According to hybrid DFT (HSE06), Al2GeN4Zn (space group I-4, #82) has a calculated least direct gap of 4.12 eV, a density of 4.75 g/cm³ and an energy above competing phases of 26 meV/atom. At the strained cells' levels (r2SCAN, without spin-orbit coupling) level, As2Pd3Se4 (space group C2/c, #15) (temperature: 600, bands: hse06, carriers: electrons, doping: 19) shows an electrons' deformation potential of 1.7 eV. According to DFT (r2SCAN), BaO8Sr2V2 (space group R-3m, #166) has an electronic permittivity of 3.67. At the an independent-particle absorption spectrum (r2SCAN+rVV10, shifted to HSE06's gap) level, dipotassium pentaselenide (space group C2/m, #12) (remark: by direct transitions alone, 0.41 eV above the indirect gap) shows a photon energy at which absorption reaches 1 per μm of 1.77 eV.